metal-insulator-metal stack (amorphous HfO2, W(110) electrodes, O excess of 6.2 atoms/nm²), Hf atom (bonded to 6 O at 2.03 to 2.37 Å and 1 H at 2.17 Å; bonded to the added H; 3.0 Å into the amorphous HfO2 from the electrode's outer plane) at H on O's site (1.3 Å outside the electrode's outer plane) in a stack by PBEsol ΔSCF on r²SCAN geometries (remark: atoms' shifts narrowly missed their lab check; one small model of the interface; the stack has a lower, rebuilt form; a final state screened by an electron from the metal, up to 1 eV under the poorly screened one; the oxide's binding energies are probably too high) => difference of the Hf 4f binding energy from that of gaseous HfF4 (the solid's counted from the Fermi level, and the gas's from the vacuum level) -8.94 eV